Computed values

The band of the bend of OH bonded to Si (mixed with the motion of the slab's own bonds; the higher in wavenumber of 2 such; one mode per cell) at the reacting site before the step O-H* + SiH2I2 → O-SiH2I* + HI on amorphous SiO2 with 4.1 OH per nm² (1.5 nm² cell) was studied in rev-vdW-DF2 (remark: such values missed their lab check in r2SCAN+rVV10; one small patch, and a learned potential made the glass; less sure, as it couples to atoms that were held), where its harmonic wavenumber equals 852 cm-1.